a mean-field microkinetic model on RPBE//rev-vdW-DF2 (worse than guessing on published processes) run on two-step (AB) thermal ALD of Ru on single-crystal Ru(10-15), A = RuO4, B = N2H4, doses: 10 Pa for 2 s then 100 Pa for 10 s, with 5 s purges (remark: this model missed its lab check; every site acts as a step edge in the model; etching; that may be false, as this functional puts deposition too far uphill; etching may be this functional's error) finished: net Ru growth per cycle (300 °C) = -1.6 atoms/nm², net Ru growth per cycle (400 °C) = -56 atoms/nm²